First-principles data

We ran DFT-PBEsol on Sc3Al2N5 (space group C2/m) and found that its formation energy per atom is -1.7 eV per atom.
When PdCo2IrSi8 (space group P2/m) is calculated with r2SCAN+rVV10 (remark: doubtful: it includes the strain energy of another functional's geometry), the formation energy per atom is -0.4 eV per atom.
When IrRh2Sn (space group I4/mmm) is calculated with DFT-PBEsol, the formation energy per atom is -0.2 eV per atom.
We ran DFT-PBEsol on ordered Sc0.5In0.5N (space group Pmmn) and found that its formation energy per atom is -0.9 eV per atom.